Calculations on electrons in strontium hexaaluminate (SrAl12O19) with r2SCAN + spin-orbit coupling yield a thermoelectric power (TEP) at 300 K with doping of 1e+18 per cubic centimetre of -391 uV/K, a thermoelectric power (TEP) at 300 K with doping of 1e+19 per cubic centimetre of -202 uV/K and a thermoelectric power (TEP) at 300 K with doping of 1e+20 per cubic centimetre of -64 uV/K.
Calculations on holes in TlInS2-III (P63/mmc) with r2SCAN + spin-orbit coupling (remark: The undoped crystal's own electrons and holes change the coefficient by 10 μV/K or more up to 10¹⁸ per cm³ at 600 K and up to 10¹⁹ at 900 K, and the second set's often at heavier doping and lower temperature too. Those values hang on the gap, and on giving electrons and holes the same relaxation time. r2SCAN usually makes a gap too narrow. HSE06 gives these bands a gap of 0.82 eV) yield a thermoelectric power (TEP) at 300 K with doping of 1e+21 per cubic centimetre of 26 uV/K.
Calculations on holes in ZnS (zinc monosulfide) (P3m1, No. 156) with r2SCAN + spin-orbit coupling yield a thermoelectric power (TEP) at 300 K with doping of 1e+18 per cubic centimetre of 563 uV/K, a thermoelectric power (TEP) at 300 K with doping of 1e+19 per cubic centimetre of 368 uV/K, a thermoelectric power (TEP) at 300 K with doping of 1e+20 per cubic centimetre of 191 uV/K and a thermoelectric power (TEP) at 300 K with doping of 1e+21 per cubic centimetre of 63 uV/K.
Calculations on holes in Sr3In5 (Cmcm) with HSE06 + spin-orbit coupling yield a thermoelectric power (TEP) at 300 K with doping of 1e+21 per cubic centimetre of 3 uV/K.
Calculations on electrons in KInBr3 (P-3, No. 147) with r2SCAN + spin-orbit coupling yield a thermoelectric power (TEP) at 300 K with doping of 1e+21 per cubic centimetre of -15 uV/K.
With r2SCAN + spin-orbit coupling, we obtain for holes in MgZn4Se5 (P3m1, No. 156) a thermoelectric power (TEP) at 300 K with doping of 1e+18 per cubic centimetre of 422 uV/K, a thermoelectric power (TEP) at 300 K with doping of 1e+19 per cubic centimetre of 237 uV/K, a thermoelectric power (TEP) at 300 K with doping of 1e+20 per cubic centimetre of 132 uV/K and a thermoelectric power (TEP) at 300 K with doping of 1e+21 per cubic centimetre of 43 uV/K.
With r2SCAN + spin-orbit coupling, we obtain for holes in hP12-tungsten diboride (P63/mmc, No. 194) (remark: The undoped crystal's own electrons and holes change the coefficient by 10 μV/K or more up to 10²¹ per cm³ at 300 K, up to 10²¹ at 600 K and up to 10²¹ at 900 K, and the second set's often at heavier doping and lower temperature too. Those values, of which some even have their sign reversed, hang on the overlap, and on giving electrons and holes the same relaxation time. r2SCAN can close a real gap) a thermoelectric power (TEP) at 300 K with doping of 1e+18 per cubic centimetre of -3 uV/K, a thermoelectric power (TEP) at 300 K with doping of 1e+19 per cubic centimetre of -3 uV/K and a thermoelectric power (TEP) at 300 K with doping of 1e+20 per cubic centimetre of -3 uV/K.
Calculations on holes in strontium acetylide-II (C2/c, No. 15) with HSE06 + spin-orbit coupling yield a thermoelectric power (TEP) at 300 K with doping of 1e+18 per cubic centimetre of 760 uV/K, a thermoelectric power (TEP) at 300 K with doping of 1e+19 per cubic centimetre of 562 uV/K, a thermoelectric power (TEP) at 300 K with doping of 1e+20 per cubic centimetre of 364 uV/K and a thermoelectric power (TEP) at 300 K with doping of 1e+21 per cubic centimetre of 176 uV/K.
Calculations on electrons in ZnHfN2 (I41/amd, No. 141) with HSE06 + spin-orbit coupling yield a thermoelectric power (TEP) at 300 K with doping of 1e+18 per cubic centimetre of -401 uV/K, a thermoelectric power (TEP) at 300 K with doping of 1e+19 per cubic centimetre of -212 uV/K and a thermoelectric power (TEP) at 300 K with doping of 1e+20 per cubic centimetre of -79 uV/K.
Calculations on holes in C4H14F5InN2 (Ibam, No. 72) with HSE06 + spin-orbit coupling (remark: The holes are so heavy that they may hop rather than move in bands, which the calculation assumes) yield a thermoelectric power (TEP) at 300 K with doping of 1e+18 per cubic centimetre of 768 uV/K, a thermoelectric power (TEP) at 300 K with doping of 1e+19 per cubic centimetre of 570 uV/K, a thermoelectric power (TEP) at 300 K with doping of 1e+20 per cubic centimetre of 372 uV/K and a thermoelectric power (TEP) at 300 K with doping of 1e+21 per cubic centimetre of 174 uV/K.
Calculations on holes in Mg2Rh5AlB2 (P4/mbm, No. 127) with r2SCAN + spin-orbit coupling (remark: The undoped crystal's own electrons and holes change the coefficient by 10 μV/K or more up to 10²¹ per cm³ at 300 K, up to 10²¹ at 600 K and up to 10²¹ at 900 K, and the second set's often at heavier doping and lower temperature too. Those values hang on the overlap, and on giving electrons and holes the same relaxation time. r2SCAN can close a real gap) yield a thermoelectric power (TEP) at 300 K with doping of 1e+18 per cubic centimetre of 8 uV/K, a thermoelectric power (TEP) at 300 K with doping of 1e+19 per cubic centimetre of 8 uV/K and a thermoelectric power (TEP) at 300 K with doping of 1e+20 per cubic centimetre of 8 uV/K.
With HSE06 + spin-orbit coupling, we obtain for holes in CaCu2F8 (I422, No. 97) (remark: The holes are so heavy that they may hop rather than move in bands, which the calculation assumes) a thermoelectric power (TEP) at 300 K with doping of 1e+21 per cubic centimetre of 180 uV/K.
Calculations on electrons in BiSb3S6 (P21/m, No. 11) with r2SCAN + spin-orbit coupling (remark: The undoped crystal's own electrons and holes change the coefficient by 10 μV/K or more up to 10¹⁸ per cm³ at 900 K, and the second set's often at heavier doping and lower temperature too. Those values hang on the gap, and on giving electrons and holes the same relaxation time. r2SCAN usually makes a gap too narrow. HSE06 gives these bands a gap of 1.24 eV) yield a thermoelectric power (TEP) at 300 K with doping of 1e+21 per cubic centimetre of -19 uV/K.
Calculations on electrons in Ca2InN (Cmcm, No. 63) with HSE06 + spin-orbit coupling yield a thermoelectric power (TEP) at 300 K with doping of 1e+21 per cubic centimetre of 1 uV/K.
Calculations on electrons in Bi2Te3 (dibismuth tritelluride) (C2/m, No. 12) with r2SCAN + spin-orbit coupling (remark: The undoped crystal's own electrons and holes change the coefficient by 10 μV/K or more up to 10¹⁹ per cm³ at 300 K, up to 10¹⁹ at 600 K and up to 10²⁰ at 900 K, and the second set's often at heavier doping and lower temperature too. Those values hang on the gap, and on giving electrons and holes the same relaxation time. r2SCAN usually makes a gap too narrow. HSE06 gives these bands a gap of 0.13 eV) yield a thermoelectric power (TEP) at 300 K with doping of 1e+21 per cubic centimetre of -19 uV/K.
With r2SCAN + spin-orbit coupling, we obtain for holes in Bi4Se3S3 (Pmc21, No. 26) (remark: The undoped crystal's own electrons and holes change the coefficient by 10 μV/K or more up to 10¹⁹ per cm³ at 900 K, and the second set's often at heavier doping and lower temperature too. Those values hang on the gap, and on giving electrons and holes the same relaxation time. r2SCAN usually makes a gap too narrow. HSE06 gives these bands a gap of 1.11 eV) a thermoelectric power (TEP) at 300 K with doping of 1e+21 per cubic centimetre of 51 uV/K.
Calculations on electrons in Sr2ScAlS5 (Cmc21) with r2SCAN + spin-orbit coupling yield a thermoelectric power (TEP) at 300 K with doping of 1e+21 per cubic centimetre of -17 uV/K.
With HSE06 + spin-orbit coupling, we obtain for electrons in Ba3CaTi2O8 (P-3m1) a thermoelectric power (TEP) at 300 K with doping of 1e+18 per cubic centimetre of -406 uV/K, a thermoelectric power (TEP) at 300 K with doping of 1e+19 per cubic centimetre of -215 uV/K, a thermoelectric power (TEP) at 300 K with doping of 1e+20 per cubic centimetre of -66 uV/K and a thermoelectric power (TEP) at 300 K with doping of 1e+21 per cubic centimetre of -55 uV/K.
With r2SCAN + spin-orbit coupling, we obtain for holes in CsTh2(PO4)3 (C2/c, No. 15) a thermoelectric power (TEP) at 300 K with doping of 1e+21 per cubic centimetre of 103 uV/K.
Calculations on holes in Sb4Se3 (R-3m, No. 166) with HSE06 + spin-orbit coupling yield a thermoelectric power (TEP) at 300 K with doping of 1e+20 per cubic centimetre of 17 uV/K and a thermoelectric power (TEP) at 300 K with doping of 1e+21 per cubic centimetre of -4 uV/K.
Calculations on electrons in orthorhombic yttrium tungstate (Pbcn, No. 60) with HSE06 yield a thermoelectric power (TEP) at 300 K with doping of 1e+21 per cubic centimetre of -50 uV/K.
Calculations on holes in BiN2F5 (Immm, No. 71) with HSE06 + spin-orbit coupling (remark: The holes are so heavy that they may hop rather than move in bands, which the calculation assumes) yield a thermoelectric power (TEP) at 300 K with doping of 1e+18 per cubic centimetre of 838 uV/K, a thermoelectric power (TEP) at 300 K with doping of 1e+19 per cubic centimetre of 640 uV/K, a thermoelectric power (TEP) at 300 K with doping of 1e+20 per cubic centimetre of 441 uV/K and a thermoelectric power (TEP) at 300 K with doping of 1e+21 per cubic centimetre of 240 uV/K.
Calculations on holes in C14 HfAl2 (P63/mmc, No. 194) with HSE06 + spin-orbit coupling yield a thermoelectric power (TEP) at 300 K with doping of 1e+20 per cubic centimetre of -5 uV/K.
With HSE06 + spin-orbit coupling, we obtain for electrons in SiC (carborundum) (P63mc, No. 186) a thermoelectric power (TEP) at 300 K with doping of 1e+18 per cubic centimetre of -488 uV/K, a thermoelectric power (TEP) at 300 K with doping of 1e+19 per cubic centimetre of -292 uV/K, a thermoelectric power (TEP) at 300 K with doping of 1e+20 per cubic centimetre of -121 uV/K and a thermoelectric power (TEP) at 300 K with doping of 1e+21 per cubic centimetre of -32 uV/K.